Simulation summary

- monoclinic CsK2BiCl6 (C2/c): r2SCAN+rVV10 electron m* (∥ b) 0.79 m₀, effective mass mn* for electrons 2° away from the c axis 3.3 m₀, effective mass of electrons at an angle of 2° to the normal of the (100) plane 9.7 m₀
- tetragonal Rh2PdZn9 (P4/mmm): r2SCAN meta-GGA enthalpy of formation -0.4 eV per atom
- hexagonal Y3CoGa3Sn2 (P-62m): r2SCAN meta-GGA Co atomic magnetic moment μ(Co) 0.90 Bohr magnetons
- monoclinic C8H10N4OS2 (P21): r2SCAN+rVV10 shifted to the HSE06 gap principal refractive index at 589 nm (3° from a) 1.70, b-axis refractive index at 589 nm 1.98, refractive index at 589 nm nearly normal to the ab plane 2.06
- triclinic C10H18MgN12O6 (P-1): r2SCAN+rVV10 splitting of the top two valence bands 0.05 eV
- trigonal KAlCr2O8 (P-3m1): r2SCAN meta-GGA O 2p PDOS per atom integrated over occupied states 4.8, band center ε_2p − E_VBM of occupied O states -2.48 eV
- GaV2S4 (Imm2): r2SCAN meta-GGA N(EF) 0.20 per eV per atom
- rhombohedral Li2MnVF6 (R3): r2SCAN + SOC vanadium orbital moment m_orb for S ∥ c -0.027 Bohr magnetons, orbital moment μL of V for spins parallel to the a axis -0.026 Bohr magnetons